Calculated properties

Formula, System, Method, Remark, Result
a-HfO2 with an OH site density of 6.7 sites/nm², "reaction O-H* + Hf(NMe2)4 → O-Hf(NMe2)3* + HNMe2 (Hf(NMe2)4 = tetrakis(dimethylamido)hafnium) at a full inhibitor layer of chlorotrimethylsilane (bound by SiMe3Cl + H* → SiC3H9* + HCl; 2.5 per nm²), at a gas pressure of 10 Pa, in a 1.19 nm² simulation cell", transition-state theory on rev-vdW-DF2//r2SCAN+rVV10, "not checked against measurements; a surface atom is drawn up, over an unknown barrier; from a constrained structure, not a true saddle; one patch of a glass that a learned potential made; the true top may be higher; with estimated vibrations", "log10 of the net turnover frequency in s⁻¹ at 150 °C, neglecting competing reactions -16.3; log10 of the net turnover frequency in s⁻¹ at 250 °C, neglecting competing reactions -14.2; log10 of the net turnover frequency in s⁻¹ at 350 °C, neglecting competing reactions -12.8"
clean Ru(0001), "reaction Hf(OtBu)4 → Hf(OtBu)3* + OtBu* (Hf(OtBu)4 = tetrakis(tert-butoxo)hafnium) at a full inhibitor layer of pyridine (bound by pyridine → pyridine*; 2.5 per nm²), less one molecule per cell,, at a gas pressure of 10 Pa, in a 1.57 nm² simulation cell", transition-state theory on optB88-vdW//r2SCAN+rVV10, "not checked against measurements; from a constrained structure, not a true saddle; the product can fall back, so it assumes a further step that takes 1 s; with estimated vibrations", "log10 of the net turnover frequency in s⁻¹ at 150 °C, neglecting competing reactions -4.0; log10 of the net turnover frequency in s⁻¹ at 250 °C, neglecting competing reactions -6.6; log10 of the net turnover frequency in s⁻¹ at 350 °C, neglecting competing reactions -8.3"
methylated a-SiO2 (SiOCH model) with 2.8 Si-CH3 and 1.4 OH per nm², "reaction Ru(PhEt)(Et-chd) → Ru(PhEt)* + Et-chd (Ru(PhEt)(Et-chd) = (1-ethyl-1,4-cyclohexadiene)(ethylbenzene)ruthenium) at a full inhibitor layer of bis(dimethylamino)dimethylsilane (bound by SiMe2(NMe2)2 + H* → SiC4H12N* + C2H7N; 0.7 per nm²), at a gas pressure of 10 Pa, in a 1.45 nm² simulation cell", transition-state theory on HSE06-D3(BJ)//r2SCAN+rVV10, not checked against measurements; a spectator ligand has slipped on or left its metal; no saddle was found; one patch of a glass that a learned potential made; the products lie above the transition state; the slab may have a lower form; with estimated vibrations, "log10 of the net turnover frequency in s⁻¹ at 150 °C, neglecting competing reactions -37.0; log10 of the net turnover frequency in s⁻¹ at 250 °C, neglecting competing reactions -29.9; log10 of the net turnover frequency in s⁻¹ at 350 °C, neglecting competing reactions -25.1"
a-Al2O3 with an OH site density of 7.2 sites/nm², "reaction O-H* + Hf(NMe2)4 → O-Hf(NMe2)3* + HNMe2 (Hf(NMe2)4 = tetrakis(dimethylamido)hafnium) at a full inhibitor layer of (dimethylamino)trimethylsilane (bound by SiMe3(NMe2) + H* → SiC3H9* + C2H7N; 2.7 per nm²), less one molecule per cell,, at a gas pressure of 10 Pa, in a 1.11 nm² simulation cell", transition-state theory on optB88-vdW//r2SCAN+rVV10, not checked against measurements; one patch of a glass that a learned potential made; the slab has a lower form; with estimated vibrations, "log10 of the net turnover frequency in s⁻¹ at 150 °C, neglecting competing reactions 3.7; log10 of the net turnover frequency in s⁻¹ at 250 °C, neglecting competing reactions 2.2; log10 of the net turnover frequency in s⁻¹ at 350 °C, neglecting competing reactions 0.8"
clean TiN(100), "reaction RuCp2 → C10H9Ru* + H* (by C-H scission, on the surface's metal atoms; RuCp2 = bis(cyclopentadienyl)ruthenium) at a full inhibitor layer of aniline (bound by aniline → C6H6N* + ½ H2; 4.5 per nm²), at a gas pressure of 10 Pa, in a 1.78 nm² simulation cell", transition-state theory on rev-vdW-DF2//r2SCAN+rVV10, "not checked against measurements; from a constrained structure, not a true saddle; its electronic state is in doubt; the final products' energy is unknown; with estimated vibrations", "log10 of the net turnover frequency in s⁻¹ at 150 °C, neglecting competing reactions -39.4; log10 of the net turnover frequency in s⁻¹ at 250 °C, neglecting competing reactions -31.8; log10 of the net turnover frequency in s⁻¹ at 350 °C, neglecting competing reactions -26.6"
"W native oxide, modeled as a-WO3 with 4.1 OH/nm²", "reaction O-[C3H9Si]* + HfCl4 → O-HfCl3* + [C3H9Si]Cl at a full inhibitor layer of (dimethylamino)trimethylsilane (bound by SiMe3(NMe2) + H* → SiC3H9* + C2H7N; 2.7 per nm²), less one molecule per cell,, at a gas pressure of 10 Pa, in a 1.46 nm² simulation cell", transition-state theory on ωB97M-V//r2SCAN+rVV10, not checked against measurements; one patch of a glass that a learned potential made; with estimated vibrations, "log10 of the net turnover frequency in s⁻¹ at 150 °C, neglecting competing reactions -12.7; log10 of the net turnover frequency in s⁻¹ at 250 °C, neglecting competing reactions -9.6; log10 of the net turnover frequency in s⁻¹ at 350 °C, neglecting competing reactions -8.1"
amorphous Si3N4 with 4.3 NH2 and 4.3 NH per nm², "reaction N-H* + Ru(EtCp)2 → N-Ru(EtCp)* + EtCpH (Ru(EtCp)2 = bis(ethylcyclopentadienyl)ruthenium) at a full inhibitor layer of acetylacetone (enol) (bound by Hacac + NH2* → C5H7O2* + NH3; 3.4 per nm²), less one molecule per cell,, 1.16 nm² cell, gas at 10 Pa", transition-state theory on rev-vdW-DF2//r2SCAN+rVV10, not checked against measurements; its edge-sharing tetrahedra may be unusually reactive; one patch of a glass that a learned potential made; the slab has a lower form; with estimated vibrations, "log10 of the net turnover frequency in s⁻¹ at 150 °C, neglecting competing reactions -32.0; log10 of the net turnover frequency in s⁻¹ at 250 °C, neglecting competing reactions -26.2; log10 of the net turnover frequency in s⁻¹ at 350 °C, neglecting competing reactions -22.2"
clean W(110), "reaction [C2H3O2]* + Hf(OiPr)4 → OiPr* + [C2H3O2]Hf(OiPr)3* (Hf(OiPr)4 = tetraisopropoxohafnium) at a full inhibitor layer of acetic acid (bound by AcOH → C2H3O2* + ½ H2; 7.4 per nm²), less one molecule per cell,, at a gas pressure of 10 Pa, in a 1.48 nm² simulation cell", transition-state theory on rev-vdW-DF2//r2SCAN+rVV10, "not checked against measurements; from a constrained structure, not a true saddle; the final products' energy is unknown; with estimated vibrations", "log10 of the net turnover frequency in s⁻¹ at 150 °C, neglecting competing reactions -54.6; log10 of the net turnover frequency in s⁻¹ at 250 °C, neglecting competing reactions -45.3; log10 of the net turnover frequency in s⁻¹ at 350 °C, neglecting competing reactions -38.9"
amorphous Ta2O5 with 4.7 OH per nm², "reaction Si(nPr)(OMe)3 → Si(nPr)(OMe)2* + OMe* (Si(nPr)(OMe)3 = trimethoxy(propyl)silane), 1.27 nm² cell, gas at 10 Pa", transition-state theory on rev-vdW-DF2//r2SCAN+rVV10, "this method missed its lab check on sticking probabilities; one patch of a glass that a learned potential made; the product can fall back, so it assumes a further step that takes 1 s; the slab has a lower form", "log10 of the net turnover frequency in s⁻¹ at 150 °C, neglecting competing reactions -2.2; log10 of the net turnover frequency in s⁻¹ at 250 °C, neglecting competing reactions -5.0; log10 of the net turnover frequency in s⁻¹ at 350 °C, neglecting competing reactions -6.9; log10 of the net turnover frequency in s⁻¹ at 450 °C, neglecting competing reactions -8.2"
a-MoO3 surface (4.1 OH nm⁻²) representing the native oxide of molybdenum, "reaction O-H* + HfCp2Cl2 → O-Hf(C5H5)Cl2* + CpH (HfCp2Cl2 = dichlorobis(cyclopentadienyl)hafnium), at a gas pressure of 10 Pa, in a 1.46 nm² simulation cell", transition-state theory on rev-vdW-DF2//r2SCAN+rVV10, "this method missed its lab check on sticking probabilities; an upper limit; from a constrained structure, not a true saddle; includes a surface proton's move; one patch of a glass that a learned potential made; with estimated vibrations", "log10 of the net turnover frequency in s⁻¹ at 150 °C, neglecting competing reactions -4.3; log10 of the net turnover frequency in s⁻¹ at 250 °C, neglecting competing reactions -3.7; log10 of the net turnover frequency in s⁻¹ at 350 °C, neglecting competing reactions -3.4; log10 of the net turnover frequency in s⁻¹ at 450 °C, neglecting competing reactions -3.1"
bare Mo(110), "reaction [C4H10N]* + MoCl5 → Cl* + [C4H10N]MoCl4* at a full inhibitor layer of butylamine (bound by BuNH2 → C4H10N* + ½ H2; 5.9 per nm²), less one molecule per cell,, 1.54 nm² cell, gas at 10 Pa", transition-state theory on optB88-vdW//r2SCAN+rVV10, "not checked against measurements; from a constrained structure, not a true saddle; its electronic state is in doubt; the adsorbed precursor is ionized, so this holds only at about one per cell; the top may be a constrained point on the way into the layer; with estimated vibrations", "log10 of the net turnover frequency in s⁻¹ at 250 °C, neglecting competing reactions 4.1; log10 of the net turnover frequency in s⁻¹ at 400 °C, neglecting competing reactions 4.1; log10 of the net turnover frequency in s⁻¹ at 550 °C, neglecting competing reactions 4.0"
"hydroxylated (-111) surface of monoclinic ZrO2, with 4.5 bridging OH groups per nm²", "reaction C6H11O* + H2O → C6H12O + OH* at a full inhibitor layer of 3-hexyne (bound by hexyne + H* → C6H11*; 3.0 per nm²), at a gas pressure of 10 Pa, in a 1.33 nm² simulation cell", transition-state theory on optB88-vdW//r2SCAN+rVV10, r2SCAN+rVV10 missed its lab check on layers' densities and losses; the top comes before the co-reactant splits, "log10 of the net turnover frequency in s⁻¹ at 150 °C, neglecting competing reactions -5.1; log10 of the net turnover frequency in s⁻¹ at 250 °C, neglecting competing reactions -3.4; log10 of the net turnover frequency in s⁻¹ at 350 °C, neglecting competing reactions -2.7; log10 of the net turnover frequency in s⁻¹ at 450 °C, neglecting competing reactions -2.2"
p(2×2) asymmetric-dimer structure of clean Si(100), "reaction PH2(tBu) → PH(tBu)* + H* (PH2(tBu) = (tert-butyl)phosphine), at a gas pressure of 10 Pa, in a 1.18 nm² simulation cell", transition-state theory on rev-vdW-DF2//r2SCAN+rVV10, "this method missed its lab check on sticking probabilities; a by-product's leaving isn't counted; a lower path may exist; the product can fall back, so it assumes a further step that takes 1 s", "log10 of the net turnover frequency in s⁻¹ at 150 °C, neglecting competing reactions 4.2; log10 of the net turnover frequency in s⁻¹ at 250 °C, neglecting competing reactions 3.6; log10 of the net turnover frequency in s⁻¹ at 350 °C, neglecting competing reactions 2.1; log10 of the net turnover frequency in s⁻¹ at 450 °C, neglecting competing reactions 0.1"
bare Cu(111), "reaction CHO2* + H2O → HCOOH + OH* at a full inhibitor layer of HCOOH (bound by HCOOH → CHO2* + ½ H2; 6.7 per nm²), 1.48 nm² cell, gas at 10 Pa", transition-state theory on r2SCAN+rVV10, this method missed its lab check on layers' densities and losses; includes a rearrangement of the surface, "log10 of the net turnover frequency in s⁻¹ at 150 °C, neglecting competing reactions 1.9; log10 of the net turnover frequency in s⁻¹ at 250 °C, neglecting competing reactions 2.4; log10 of the net turnover frequency in s⁻¹ at 350 °C, neglecting competing reactions 2.4; log10 of the net turnover frequency in s⁻¹ at 450 °C, neglecting competing reactions 2.3"
a-TiO2 with an OH site density of 4.1 sites/nm², "reaction O-H* + Ru(EtCp)2 → O-Ru(EtCp)* + EtCpH (Ru(EtCp)2 = bis(ethylcyclopentadienyl)ruthenium) at a full inhibitor layer of aniline (bound by aniline + OH* → C6H6N* + H2O; 2.7 per nm²), at a gas pressure of 10 Pa, in a 1.46 nm² simulation cell", transition-state theory on rev-vdW-DF2//r2SCAN+rVV10, not checked against measurements; one patch of a glass that a learned potential made; with estimated vibrations, "log10 of the net turnover frequency in s⁻¹ at 150 °C, neglecting competing reactions -21.0; log10 of the net turnover frequency in s⁻¹ at 250 °C, neglecting competing reactions -17.3; log10 of the net turnover frequency in s⁻¹ at 350 °C, neglecting competing reactions -14.8"